r2SCAN+rVV10 gives the band of the C-H stretch of CH3 bonded to N (the lower in wavenumber of 2 such; one mode per cell) at the reacting site after the step La-O-H* + Hf(NMe2)4 → La-O-Hf(NMe2)3* + HNMe2 (earlier: LaCp3 binds at O-H and loses Cp as CpH, then H2O replaces the grafted group's Cp with OH, releasing CpH (twice)) on hydroxylated α-cristobalite SiO2(101) (single silanols, 4.9 OH/nm²) (1.6 nm² supercell) (remark: other bonds also changed, which the equation doesn't show; the product may have lower forms) an average bond length for the stretching mode of 1.108 Å and a Cartesian IFC between the bonded atoms in the bond direction of 25.8 eV/Å².